divanadium nitride (V2N) (space group P42/mnm) | N12-SX | DOS within ~0.2 eV of E_F: 0.564 states/eV per atom
PtPdSi (space group Pnma) | r2SCAN | unit-cell edge length a: 6.432 Å | lattice parameter b: 3.759 Å | c: 7.220 Å | calculated density: 12.54 g cm⁻³ | mean nearest-neighbour (NN) spacing: 2.381 Å | d_min(Pt–any atom): 2.340 Å
Ba3SSe2 (space group P-3m1), +2% biaxial strain in the (11-20) plane, other dimensions held | GW (G0W0@r²SCAN) | calculated smallest valence-to-conduction band gap at the same k-point: 3.708 eV
Au3In2 (space group P-3m1), -0.8% biaxial strain in the (10-10) plane | PBEsol | calculated E_g: 0.00 eV
chromium(VI) fluoride (CrF6) (space group R-3), at 2 GPa | r²SCAN+rVV10 | volume change: -6.692 %
Rh7Cd (space group Fm-3m) | N12 | ΔE_f: 0.04 eV per atom
L12 TiPt3 (space group Pm-3m), -3% uniaxial strain along [110] | r2SCAN | average Fermi velocity: 2.777 10⁵ m/s | strain energy: 15.81 meV/atom | uniaxial stress (+ tensile, − compressive): -11.91 GPa
Ba6SnO8 (space group Fm-3m), -3% biaxial strain in the (001) plane | HSE06 | mean atomic volume: 20.0 Å^3/atom
C9H3F2NO2S (space group C2/c) | HSE12 | calculated E_g: 4.13 eV
Zr3MoSe6 (space group R-3) | r2SCAN | DOS within ~0.2 eV of E_F: 0.437 states/eV per atom | spin polarisation near the Fermi level: 5.16 % | largest on-site spin moment: 1.645 μB
TiNb2 (space group P63/mmc) | PET-OMat-S (machine-learned potential) | ΔE_f: 0.20 eV per atom
MoTlOCl4 (space group C2), +2% uniaxial strain along [001] | rev-vdW-DF2 | magnetic moment: 0.14 μB per atom
plutonium dodecaboride (PuB12) (space group Fm-3m), +3% uniaxial strain along [001], other dimensions held | HSE06 | magnetic moment: 0.36 μB per atom
PtS2 (space group P63mc), on the lattice of PbS2 | GW (G0W0@HSE06) | calculated smallest valence-to-conduction band gap at the same k-point: 1.909 eV
NbRu3O8 (space group C2/m), -1% biaxial strain in the (001) plane | SevenNet-l3i5 (machine-learned potential) | strain energy: 1.230 meV/atom | mean in-plane stress σ_∥ (positive = tensile): -1.709 GPa
CrMoAs2 (space group Pmc21) | HSE12s | mean atomic volume: 14.7 Å^3/atom